the reaction 1/2 [RuF5]2(g) + 5/2 N2H4(g) → Ru(s) + 5/2 NHNH(g) + 5 HF(g) by r²SCAN+rVV10//rev-vdW-DF2 (remark: this method missed its lab check, putting depositions too far uphill) → reaction free energy with each gas at 1 bar (200 °C) -2.61 eV, reaction free energy with each gas at 1 bar (300 °C) -3.25 eV, reaction free energy with each gas at 1 bar (400 °C) -3.88 eV